Simulation summary

We ran HSE06 hybrid DFT on rhombohedral NiAgF6 (space group R-3) and found that its calculated band gap is 0.84 eV.

We ran r2SCAN meta-GGA on orthorhombic Ba3Li4P4 (space group Immm) and found that its electrons per atom (filled shells, Ba 5p) is 6.0, its band centre from the valence band top (filled shells, Ba 5p) is -13.18 eV, its electrons per atom (filled shells, P 3p) is 4.7 and its band centre from the valence band top (filled shells, P 3p) is -1.73 eV.